| Compound | Case | Theory | Remark | Result |
|---|---|---|---|---|
| the reaction Mo(C6H6)2* → Mo(cyclo[CCHCHCHCHCH])(C6H6)* + H* on Si-terminated tetragonal MoSi2(112) precovered with 3.6 N(CH3)2 per nm² | 1.65 nm² cell | harmonic transition-state theory on rev-vdW-DF2 | this method missed its lab check on clean surfaces' barriers; the surface itself rearranges; may be too fast, as any rise to the separated fragments isn't counted | log10 of the forward rate constant in s⁻¹ (200 °C) -2.4; log10 of the forward rate constant in s⁻¹ (300 °C) 0.1; log10 of the forward rate constant in s⁻¹ (400 °C) 1.8; log10 of the reaction probability per collision from the gas (300 °C, if the layer doesn't block it) -10.8 |
| the reaction SiCl3* → SiCl2* + Cl* on Si-terminated HfSi(210) (axes b < c < a) | - | harmonic transition-state theory on RPBE//rev-vdW-DF2 | - | log10 of the forward rate constant in s⁻¹ (200 °C) 12.1; log10 of the forward rate constant in s⁻¹ (300 °C) 12.3; log10 of the forward rate constant in s⁻¹ (400 °C) 12.3; log10 of the backward rate constant in s⁻¹ (300 °C, per site at unit coverages) 9.4 |
| CF₃C(O)CC(CF₃)O* → CC(CF₃)O* + CF₃CO* on Ir(100) | - | harmonic transition-state theory on optB88-vdW//rev-vdW-DF2 | the same calculation in rev-vdW-DF2 missed its lab check on barriers | log10 of the forward rate constant in s⁻¹ (200 °C) 3.3; log10 of the forward rate constant in s⁻¹ (300 °C) 5.0; log10 of the forward rate constant in s⁻¹ (400 °C) 6.2; log10 of the backward rate constant in s⁻¹ (300 °C, per site at unit coverages) 2.5 |
| the reaction Rh(EtCp)(cod)* → Rh(cyclo[CH2CH2CHCHCH2CHCHCH])(EtCp)* + H* on Rh(211) precovered with 7.3 CO per nm² | 1.78 nm² cell, cod: 1,5-cyclooctadiene | harmonic transition-state theory on RPBE//rev-vdW-DF2 | the saddle has no imaginary mode on a rigid slab; may be too fast, as any rise to the separated fragments isn't counted; the reactant is unbound in this method, so this means little | log10 of the forward rate constant in s⁻¹ (200 °C) 0.2; log10 of the forward rate constant in s⁻¹ (300 °C) 2.3; log10 of the forward rate constant in s⁻¹ (400 °C) 3.9 |
| *AlH(CH₃)₂Cl → *Al(CH₃)₂Cl + *H on Ni₂Al₃(101̄1) (Al-terminated) | - | harmonic transition-state theory on r²SCAN+rVV10//rev-vdW-DF2 | the same calculation in rev-vdW-DF2 missed its lab check on barriers | log10 of the forward rate constant in s⁻¹ (200 °C) 9.0; log10 of the forward rate constant in s⁻¹ (300 °C) 9.7; log10 of the forward rate constant in s⁻¹ (400 °C) 10.2; log10 of the backward rate constant in s⁻¹ (300 °C, per site at unit coverages) 9.8 |
| reaction AlH2(Me-amd)* → AlH(Me-amd)* + H* on Al-terminated NiAl(100) | Me-amd: N,N'-dimethylacetamidinate | harmonic transition-state theory on rev-vdW-DF2 | this method missed its lab check on barriers | log10 of the forward rate constant in s⁻¹ (200 °C) 7.8; log10 of the forward rate constant in s⁻¹ (300 °C) 8.8; log10 of the forward rate constant in s⁻¹ (400 °C) 9.6; log10 of the backward rate constant in s⁻¹ (300 °C, per site at unit coverages) 9.3; log10 of the reaction probability per collision from the gas (300 °C) 0.0 |
| decomposition of CH₃CH(CH₃)O* into CH₃CH(CH₂)O* and H* over Si/Ti-terminated TiSi₂(131) in the C54 phase (lattice constants ordered a < b < c) | - | harmonic transition-state theory on rev-vdW-DF2 | this method missed its lab check on barriers | log10 of the forward rate constant in s⁻¹ (200 °C) -0.4; log10 of the forward rate constant in s⁻¹ (300 °C) 1.7; log10 of the forward rate constant in s⁻¹ (400 °C) 3.2; log10 of the backward rate constant in s⁻¹ (300 °C, per site at unit coverages) 3.3 |
| reaction MoH2Cp2* + O* → MoH2(Cp)* + cyclo[CH(O)CHCHCHCH]* on Mo(111) | - | harmonic transition-state theory on rev-vdW-DF2 | this method missed its lab check on barriers; an adsorbate's ring lies on the surface, and has nearly left its metal; the barrier may be far too high, as the path may not begin at the reactant's lowest pose; DFT didn't follow the whole path | log10 of the forward rate constant in s⁻¹ (200 °C, per site at unit coverages) -10.7; log10 of the forward rate constant in s⁻¹ (300 °C, per site at unit coverages) -6.5; log10 of the forward rate constant in s⁻¹ (400 °C, per site at unit coverages) -3.6 |